{"compound": "Fe3Pt4Ga", "space_group": "Pmmm", "system": "(001) surface, sites: 1", "method": "RPA, on RPBE's structures", "adsorption energy ΔE_ads of N at the random-phase approximation (RPA) level [eV]": 0.51, "adsorption energy ΔE_ads of O at the random-phase approximation (RPA) level [eV]": 0.67, "ΔΔE_ads(N − O) at the RPA level [eV]": -0.16}
{"compound": "ScThGe₄(113) surface", "space_group": "No. 38", "system": "sites: 1", "method": "RPA, on RPBE's structures", "adsorption energy ΔE_ads of N at the random-phase approximation (RPA) level [eV]": -0.89}
{"compound": "ZrSiS", "space_group": "P4/nmm", "system": "(001) surface, sites: 1", "method": "RPA, on RPBE's structures", "adsorption energy ΔE_ads of N at the random-phase approximation (RPA) level [eV]": 2.01}